DFT results

At the r²SCAN+rVV10 level, CoCp2 adsorbed on bare monoclinic ZrO2(-111) (non-dissociative adsorption, θ = 0.75 nm⁻²) shows a min. d(C–Zr), adsorbate C to surface Zr of 2.98 Å, a maximum change in Co–C bond length upon adsorption of -0.046 Å and a largest change in carbon-carbon bond length on adsorption of 0.020 Å.